Calculated properties

- Ti3Ru2In3 [P-62m]: DFT (LDA) calculated energy gap 0.00 eV
- Cd2SnSe3S [Cc]: PET-OMAD-S (machine-learned potential) formation energy -0.40 eV/atom
- PtZnPb2O6 [R3], 40% unlike-species pairs, R3 ordering: DFT (PBEsol) (remark: doubtful) configurational energy relative to the ordered R3 structure containing 68% unlike pairs -11.10 meV/atom
- HgAs2 [Pna21], lattice parameters set to ZnAs2 values: TASK (remark: doubtful) orientationally averaged effective hole mass (harmonic average) 0.331 m_0
- BaCo2Ge [P63/mmc], at 3 GPa: DFT (PBEsol) DOS within ~0.2 eV of EF 1.277 states/eV per atom, spin polarization near the Fermi level -57.03 %, highest spin moment of any atom 0.732 Bohr magnetons, MAE per atom (> 0 for easy axis) -0.069 meV/atom, magnetocrystalline anisotropy energy density (positive for an easy axis) -0.572 MJ/m³, orbital part of the moment on the most strongly magnetic element 0.031 Bohr magnetons
- Hf2VIn [P4/mmm]: DFT (r2SCAN) DOS within ~0.2 eV of EF 0.975 states/eV per atom, mean Fermi speed 3.024 10⁵ m/s
- TaRhGa [Pnma]: PBEsol+DMFT largest long-lived d-shell local moment in the paramagnetic state 0.035 Bohr magnetons, maximum equal-time d-shell moment 1.231 Bohr magnetons, quasi-particle mass in units of the bare band mass 1.041
- Bi2LaGaO6 [R3], on the lattice of Bi2LaAlO6: DFT (r2SCAN) strong optical absorption onset E_onset at 10 μm⁻¹ 3.490 eV, reflectivity R(λ = 589 nm) 18.66 %, refractive index n (λ = 589 nm) 2.521, extinction coefficient k at 589 nm 0.000, refractive index n (λ = 193 nm) 2.213, extinction coefficient k at 193 nm 1.538
- Ti2ZrTaW4Si4 [Amm2], lattice parameters set to Hf2ZrTaW4Si4 values: optB86b-vdW calculated energy gap 0.00 eV
- Sn3Se4 [C2/m], biaxial ε∥ = -3%, (001) plane: DFT (r2SCAN) DOS within ~0.2 eV of EF 0.345 states/eV per atom, energy difference ΔE with respect to the unstrained lattice 10.50 meV/atom, mean in-plane stress σ∥ (positive = tensile) -1.880 GPa
- TaCo [Pmma], lattice parameters set to TaIr values: HSEsol+SOC calculated energy gap 0.00 eV
- ordered Zr0.75Ti0.25Sb [P-3m1]: DFT (r2SCAN) formation energy -0.72 eV/atom
- C28H12F4N4O2S2 [P-1], at 3 GPa: DFT (LDA) (remark: doubtful: the gap is so narrow that the bands may be inverted) conduction-band effective mass 1.23 m_0
- BaVMnP2 [I-4m2]: DFT (r2SCAN) (remark: doubtful: the cells may be in different spin or electronic states, so their differences needn't come from the stated change; without LO-TO splitting) highest-frequency Γ mode without LO–TO splitting 377 cm^-1
- AgMnSe2 [R3m]: DFT (PBEsol) cell length a 3.677 Å, c-axis lattice parameter 20.88 Å, density 6.537 g/cc, mean distance to the closest neighbouring atom 2.517 Å
- FeCo2Ga4 [I4/mmm]: DFT (PBEsol) highest spin moment of any atom 0.000 Bohr magnetons, spin polarization near the Fermi level -7.29 %
- LiZrCoSi [P-43m]: HSE03 net spin moment 0.25 μB/atom
- InGa7Te3Se5 [P3m1]: PET-OMat-S+D3(BJ) (machine-learned potential) formation energy -0.42 eV/atom
- InLaS2 [R-3m]: DFT (r2SCAN) DOS within ~0.2 eV of EF 0.380 states/eV per atom, mean Fermi speed 5.155 10⁵ m/s
- Al3Cu4 [I4/mmm], uniaxial [001] strain of +0.5%: DFT (r2SCAN) avg. transverse strain εT -0.204 %
- UPdZn4 [F-43m]: SevenNet-l3i5 (machine-learned potential) formation energy -0.05 eV/atom
- Ca2Mg2SiGe [Pmc21]: MACE-MPA-0 (machine-learned potential) formation energy -0.51 eV/atom
- NiZrO3 [R-3]: MACE-MPA-0 (machine-learned potential) GH 68.89 GPa, Young's modulus (Voigt–Reuss–Hill average) 179.4 GPa, elastic stiffness coefficient c11 265.7 GPa, elastic stiffness coefficient c12 136.4 GPa, elastic stiffness coefficient c13 89.21 GPa, elastic stiffness coefficient c33 217.2 GPa
- W2Au [C2/m]: PET-OMat-S (machine-learned potential) V/N 16.8 A^3/atom